DFT results

Within rev-vdW-DF2//r²SCAN+rVV10, the reaction Ga* + 3 F* + PMe3(g) → Ga vacancy + GaF3(PMe3)(g) at a top Ga atom (originally bonded to 5 F) on fivefold site of GaF3(01-12) (2.01 nm² supercell) (remark: not checked against measurements) is found to have an overall reaction energy per atom removed of 2.09 eV.
Within HSE06-D3(BJ)//r²SCAN+rVV10, the reaction Sr* + 2 F* + Sn(acac)2(g) → Sr vacancy + SrF(acac)(g) + SnF(acac)(g) at a top Sr atom (originally bonded to 7 F) on SrF2(111) (1.29 nm² cell) (remark: r2SCAN+rVV10 missed its lab check on which materials etch) is found to have an overall reaction energy per atom removed of 5.88 eV.
Within ωB97M-V//r²SCAN+rVV10, the reaction In* + 3 CF3COOH(g) → In vacancy holding 3 H + In(CF3COO)3(g) at a top In atom (originally bonded to 5 O) on clean bixbyite In2O3(111) (1.78 nm² supercell) (remark: r2SCAN+rVV10 missed its lab check on which materials etch) is found to have an overall reaction energy per atom removed of -0.69 eV.
The reaction Sn* + 4 F* + CH3OH(g) → Sn vacancy + SnF3(OCH3)(g) + HF(g) at a top Sn atom (originally bonded to 6 F) on SnF4(001) surface (1.65 nm² supercell) was studied in rev-vdW-DF2//r²SCAN+rVV10 (remark: r2SCAN+rVV10 missed its lab check on which materials etch), where its overall reaction energy per atom removed equals 3.46 eV.
The etch reaction Co(s) + 2 PF3(g) → Co(PF3)2(g) of bulk Co in P63/mmc was studied in rev-vdW-DF2//r²SCAN+rVV10 (remark: only r2SCAN+rVV10 has a lab check's verdict), where its overall reaction energy per atom removed equals 2.12 eV.
The reaction Zr* + 4 F* + NH3(g) → Zr vacancy + ZrF4(NH3)(g) at a top Zr atom (originally bonded to 6 F) on β-ZrF4(100) (1.54 nm² cell) was studied in r²SCAN+rVV10 (remark: not checked against measurements), where its overall reaction energy per atom removed equals 2.39 eV.
Within rev-vdW-DF2//r²SCAN+rVV10, the reaction Cu* + 2 Cl* + Hacac(g) → Cu vacancy + CuCl(acac)(g) + HCl(g) at a top Cu atom (originally bonded to 4 Cl) on CuCl2(001) surface (1.67 nm² supercell) (remark: r2SCAN+rVV10 missed its lab check on which materials etch; a lower magnetic state may exist; its electronic state is in doubt) is found to have an overall reaction energy per atom removed of 2.53 eV.
The etch reaction LaF3(s) + THF(g) → LaF3(THF)(g) of periodic bulk crystal of LaF3 in P-3c1 was studied in ωB97M-V//r²SCAN+rVV10 (remark: only r2SCAN+rVV10 has a lab check's verdict), where its overall reaction energy per atom removed equals 3.66 eV.
The reaction Hf* + 4 HCOOH(g) → Hf vacancy holding 4 H + Hf(HCOO)4(g) at a top Hf atom (originally bonded to 5 O) on clean surface of amorphous HfO2 (1.19 nm² supercell) was studied in rev-vdW-DF2//r²SCAN+rVV10 (remark: r2SCAN+rVV10 missed its lab check on which materials etch; one patch of a glass that a learned potential made), where its overall reaction energy per atom removed equals -2.82 eV.
Within HSE06-D3(BJ)//r²SCAN+rVV10, the reaction Sc* + 3 F* + 2 Al(CH3)3(g) → Sc vacancy + ScF(CH3)2(g) + 2 AlF(CH3)2(g) at a top Sc atom (originally bonded to 5 F) on fivefold site of ScF3(100) (1.62 nm² supercell) (remark: r2SCAN+rVV10 missed its lab check on which materials etch; the vacancy's form may be peculiar to r2SCAN+rVV10) is found to have an overall reaction energy per atom removed of 6.88 eV.
The reaction Hf* + 4 F* + 3 Al(CH3)3(g) → HfF(CH3)3(g) + 3 AlF(CH3)2(g) at the added Hf atom (originally bonded to 6 F) on (100) HfF4 with one additional HfF4 unit (1.52 nm² supercell) was studied in rev-vdW-DF2//r²SCAN+rVV10 (remark: r2SCAN+rVV10 missed its lab check on which materials etch), where its overall reaction energy per atom removed equals 2.13 eV.
Within rev-vdW-DF2//r²SCAN+rVV10, the reaction Hf* + 4 F* + 2 CH3COOH(g) → Hf vacancy + HfF2(CH3COO)2(g) + 2 HF(g) at a top Hf atom (originally bonded to 6 F) on HfF4(100) surface (1.52 nm² supercell) (remark: r2SCAN+rVV10 missed its lab check on which materials etch) is found to have an overall reaction energy per atom removed of 2.91 eV.
The reaction Ti* + 4 CH3OH(g) → Ti vacancy holding 4 H + Ti(OCH3)4(g) at a top Ti atom (originally bonded to 5 O) on uncovered (110) surface of TiO2 in the rutile structure (1.15 nm² supercell) was studied in HSE06-D3(BJ)//r²SCAN+rVV10 (remark: r2SCAN+rVV10 missed its lab check on which materials etch; sensitive to the slab's thickness), where its overall reaction energy per atom removed equals -0.62 eV.
Within rev-vdW-DF2//r²SCAN+rVV10, the reaction Mg* + 2 HCl(g) + 2 NH3(g) → Mg vacancy holding 2 H + MgCl2(NH3)2(g) at a top Mg atom (originally bonded to 5 O) on MgO(100) at zero adsorbate coverage (1.41 nm² supercell) (remark: not checked against measurements) is found to have an overall reaction energy per atom removed of -1.18 eV.
The reaction Ga* + 3 HCl(g) + TMEDA(g) → Ga vacancy holding 3 H + GaCl3(TMEDA)(g) (TMEDA = tetramethylethylenediamine) at a top Ga atom (originally bonded to 3 O) on pristine β-Ga2O3(010) (1.37 nm² supercell) was studied in RPBE//r²SCAN+rVV10 (remark: not checked against measurements; the surface is metastable, as it has a lower form), where its overall reaction energy per atom removed equals -4.72 eV.
The reaction Zr* + 4 F* + 4 HCl(g) → Zr vacancy + ZrCl4(g) + 4 HF(g) at a top Zr atom (originally bonded to already come out onto the surface, 6.4 Å from its site, and has 6 F) on fluorinated monoclinic ZrO2(-111), with 18.0 F per nm² (in a rebuilt form of the surface, 1.33 nm² cell) was studied in HSE06-D3(BJ)//r²SCAN+rVV10 (remark: r2SCAN+rVV10 missed its lab check on which materials etch; the surface has many rebuilt forms, and lower ones may exist; the surface is metastable, as it has a lower form), where its overall reaction energy per atom removed equals 3.02 eV.